a shorted capacitor of polar (Pca21) Hf0.5Zr0.5O2 (111) between Rh(111) electrodes, 6 cation planes thick, ordered alloy, fcc Rh strained to fit the film, abrupt single-domain model, polarization counted from cubic fluorite, with 1/2 F added for each outermost cation at its top interface, polarized toward the top interface
functional: r²SCAN+rVV10
remark: not checked against measurements; the film became distorted at an interface
out-of-plane polarization in the film's middle as a share of the bulk's: 125 %